{"formula": "AlCl₃* on Ni(111)", "xc": "RPBE//rev-vdW-DF2", "remark": "the same calculation in rev-vdW-DF2 missed its lab check on binding energies; some starts fell apart, so it may be short-lived", "harmonic free energy of adsorption at 10 Pa (200 °C) [eV]": 0.55, "harmonic free energy of adsorption at 10 Pa (300 °C) [eV]": 0.79, "harmonic free energy of adsorption at 10 Pa (400 °C) [eV]": 1.03}
{"formula": "Al(CH₃)I₂* on Al/Cu-terminated η2-CuAl(001), Miller indices in the b < c < a setting", "xc": "optB88-vdW//rev-vdW-DF2", "remark": "the same calculation in rev-vdW-DF2 missed its lab check on binding energies", "harmonic free energy of adsorption at 10 Pa (200 °C) [eV]": -0.99, "harmonic free energy of adsorption at 10 Pa (300 °C) [eV]": -0.72, "harmonic free energy of adsorption at 10 Pa (400 °C) [eV]": -0.44}
{"formula": "SiHI₃* on Co/Si-terminated CoSi₂(110)", "xc": "optB88-vdW//rev-vdW-DF2", "remark": "the same calculation in rev-vdW-DF2 missed its lab check on binding energies; some starts fell apart, so it may be short-lived", "harmonic free energy of adsorption at 10 Pa (200 °C) [eV]": 0.21, "harmonic free energy of adsorption at 10 Pa (300 °C) [eV]": 0.48, "harmonic free energy of adsorption at 10 Pa (400 °C) [eV]": 0.75}
{"formula": "CH3CH2CH3 adsorbed on Pt(111)", "xc": "r2SCAN+rVV10//rev-vdW-DF2", "remark": "the same calculation in rev-vdW-DF2 missed its lab check on binding energies", "harmonic free energy of adsorption at 10 Pa (200 °C) [eV]": 0.51, "harmonic free energy of adsorption at 10 Pa (300 °C) [eV]": 0.73, "harmonic free energy of adsorption at 10 Pa (400 °C) [eV]": 0.94}
{"formula": "Al(CH₃)₂F* on Al/Ru-terminated RuAl(110)", "xc": "rev-vdW-DF2", "remark": "this method missed its lab check on binding energies; some starts fell apart, so it may be short-lived", "harmonic free energy of adsorption at 10 Pa (200 °C) [eV]": -0.43, "harmonic free energy of adsorption at 10 Pa (300 °C) [eV]": -0.15, "harmonic free energy of adsorption at 10 Pa (400 °C) [eV]": 0.12}
{"formula": "CF₃CHO* on Ir(100)", "xc": "optB88-vdW//rev-vdW-DF2", "remark": "the same calculation in rev-vdW-DF2 missed its lab check on binding energies", "harmonic free energy of adsorption at 10 Pa (200 °C) [eV]": -0.01, "harmonic free energy of adsorption at 10 Pa (300 °C) [eV]": 0.28, "harmonic free energy of adsorption at 10 Pa (400 °C) [eV]": 0.57}
{"formula": "HN(CH₃)₂ adsorbed on the (010) surface of NiSi with mixed Ni/Si termination (lattice parameters b < a < c)", "xc": "rev-vdW-DF2", "remark": "this method missed its lab check on binding energies", "harmonic free energy of adsorption at 10 Pa (200 °C) [eV]": -0.12, "harmonic free energy of adsorption at 10 Pa (300 °C) [eV]": 0.14, "harmonic free energy of adsorption at 10 Pa (400 °C) [eV]": 0.40}
{"formula": "AlH2Cp adsorbed on Al/Cu-terminated θ-CuAl2(101)", "xc": "rev-vdW-DF2", "remark": "this method missed its lab check on binding energies", "harmonic free energy of adsorption at 10 Pa (200 °C) [eV]": -0.21, "harmonic free energy of adsorption at 10 Pa (300 °C) [eV]": 0.05, "harmonic free energy of adsorption at 10 Pa (400 °C) [eV]": 0.32}
{"formula": "CO* on Rh(100)", "xc": "r2SCAN+rVV10//rev-vdW-DF2", "remark": "the same calculation in rev-vdW-DF2 missed its lab check on binding energies", "harmonic free energy of adsorption at 10 Pa (200 °C) [eV]": -1.18, "harmonic free energy of adsorption at 10 Pa (300 °C) [eV]": -0.95, "harmonic free energy of adsorption at 10 Pa (400 °C) [eV]": -0.72}
{"formula": "I2* on Al-terminated D0₂₃ (tI16) ZrAl₃(110)", "xc": "rev-vdW-DF2", "remark": "this method missed its lab check on binding energies; some starts fell apart, so it may be short-lived", "harmonic free energy of adsorption at 10 Pa (200 °C) [eV]": -0.39, "harmonic free energy of adsorption at 10 Pa (300 °C) [eV]": -0.16, "harmonic free energy of adsorption at 10 Pa (400 °C) [eV]": 0.07}
{"formula": "Cl(ads) as an atomic adsorbate on Al-terminated NiAl(100)", "xc": "RPBE//rev-vdW-DF2", "remark": "the same calculation in rev-vdW-DF2 missed its lab check on binding energies", "harmonic free energy of adsorption at 10 Pa (200 °C) [eV]": -2.89, "harmonic free energy of adsorption at 10 Pa (300 °C) [eV]": -2.69, "harmonic free energy of adsorption at 10 Pa (400 °C) [eV]": -2.49}
{"formula": "SiH3Br adsorbed on Mo/Si-terminated tetragonal MoSi2(110)", "xc": "rev-vdW-DF2", "remark": "this method missed its lab check on binding energies", "harmonic free energy of adsorption at 10 Pa (200 °C) [eV]": -0.57, "harmonic free energy of adsorption at 10 Pa (300 °C) [eV]": -0.32, "harmonic free energy of adsorption at 10 Pa (400 °C) [eV]": -0.07}
{"formula": "SiF₃I on Si-terminated HfSi(210) (b < c < a setting)", "xc": "r2SCAN+rVV10//rev-vdW-DF2", "remark": "the same calculation in rev-vdW-DF2 missed its lab check on binding energies", "harmonic free energy of adsorption at 10 Pa (200 °C) [eV]": 0.47, "harmonic free energy of adsorption at 10 Pa (300 °C) [eV]": 0.71, "harmonic free energy of adsorption at 10 Pa (400 °C) [eV]": 0.95}